DFT results

compound  case  method  remark  shortest bond from adsorbate Cl to surface Ru [Å]
AlMe2Cl adsorbed on Ru(0001), with a quarter layer of O in hcp hollows (2×2)  associative (non-dissociative) adsorption at 0.99 nm⁻²  rev-vdW-DF2  -  2.45
WCl6 adsorbed on bare RuAl(110)  coverage 1.00 per nm², intact  vdW-DF2  at best metastable, as a reacted form is lower in r2SCAN+rVV10  2.55